{"formula": "3C-SiC", "sg": "F-43m", "case": "B on C's site", "xc": "r2SCAN, against HSE06's band edges", "acceptor level above the VBM [eV]": 0.79, "ionization energy of the deepest defect level, measured from the nearer band edge [eV]": 0.79}
{"formula": "Ag2MgGeS4", "sg": "Pc", "xc": "r2SCAN+rVV10", "ΔHf [eV/atom]": -0.64}
{"formula": "monoclinic Sr₄V₄O₁₁", "sg": "Pm", "xc": "r2SCAN+U", "shear modulus μ [GPa]": 79, "E-modulus [GPa]": 200}
{"formula": "TiGeTe4", "sg": "Cmc21", "xc": "rev-vdW-DF2", "ΔHf [eV/atom]": -0.38}
{"formula": "trigonal CaIr₂O₆", "sg": "P3̄1m", "case": "neutral point defect V_O, in the oxygen-rich limit", "xc": "HSE06", "energy of formation [eV]": 2.78}
{"formula": "(101̄3)-oriented hexagonal WRu₃ surface", "sg": "P6₃/mmc", "xc": "r2SCAN", "E_vac − EF [eV]": 4.47}
{"formula": "(101)-oriented orthorhombic LaPd₂Ga surface", "sg": "Pnma", "xc": "PBEsol", "surface energy [J m-2]": 1.10}
{"formula": "(201̄)-oriented monoclinic In₂Se₅ surface", "sg": "C2/m", "xc": "r2SCAN+rVV10", "valence band maximum below the vacuum level [eV]": 5.63}
{"formula": "HoSbTe3", "sg": "R3m", "xc": "r2SCAN+D4", "bulk elastic modulus [GPa]": 29}
{"formula": "orthorhombic Mg₄CdSe₅", "sg": "Cmc2₁", "xc": "HSE06", "calculated band gap [eV]": 3.11}
{"formula": "(201)-oriented monoclinic MgHf₅N₅ surface", "sg": "C2/m", "xc": "r2SCAN", "surface energy [J m-2]": 2.13}
{"formula": "NbIr3", "sg": "Pm-3m", "xc": "r2SCAN", "ΔHf [eV/atom]": -0.68}
{"formula": "rhombohedral Ce₂NdNi₉", "sg": "R3̄m", "xc": "r2SCAN", "ΔHf [eV/atom]": -0.31}
{"formula": "(131)-oriented orthorhombic La₂Ir₂Ga surface", "sg": "Cmce", "xc": "r2SCAN", "E_vac − EF [eV]": 2.95}
{"formula": "monoclinic Pd₇SnSb₂", "sg": "P2₁/m", "xc": "r2SCAN", "magnetic moment [μB per atom]": 0.00}
{"formula": "orthorhombic AgAsS", "sg": "Pnma", "case": "point defect Hᵢ", "xc": "r2SCAN, against HSE06's band edges", "donor level below the CBM [eV]": 0.08, "ionization energy of the deepest defect level, measured from the nearer band edge [eV]": 0.08, "acceptor level above the VBM [eV]": 0.53, "defect formation energy of interstitial hydrogen in the +1 charge state for EF at the top of the valence band [eV]": 1.15}
{"formula": "trigonal BaInBi", "sg": "P3m1", "xc": "r2SCANh", "magnetic moment [μB per atom]": 0.00}
{"formula": "Rh2O3(II)-type Al₂O₃", "case": "point defect Fe_Al", "xc": "the study of a defect in HSE06 (with r2SCAN's lattice and size correction)", "HSE06 donor ionization energy [eV]": 6.58, "HSE06 acceptor ionisation energy of the defect, measured from the top of the valence band [eV]": 3.82, "HSE06 ionization energy of the deepest defect level, measured from the nearer band edge [eV]": 3.67}
{"formula": "InSiS3", "sg": "R-3", "xc": "r2SCAN", "ΔHf [eV/atom]": -0.73}
{"formula": "(130)-oriented orthorhombic Tb₂NiRh₂ surface", "sg": "Cmce", "case": "spin polarization neglected", "xc": "r2SCAN", "E_vac − EF [eV]": 3.44}
{"formula": "triclinic Hg₃Cd₈ReTe₁₂", "sg": "P1", "xc": "r2SCAN+rVV10", "max. atomic moment [Bohr magnetons]": 1.72, "magnetization [T]": 0.04}
{"formula": "tetragonal HfSnO₄", "sg": "I4₁/a", "xc": "r2SCAN+rVV10", "mean atomic volume [A^3/atom]": 11.2}
{"formula": "Ti2Si", "sg": "I4/mcm", "case": "(332) surface", "xc": "LDA", "E_vac − EF [eV]": 4.36}
{"formula": "hexagonal Ti₁₀Si₃As₃", "sg": "P6̄2m", "xc": "r2SCAN", "magnetic moment [μB per atom]": 0.00}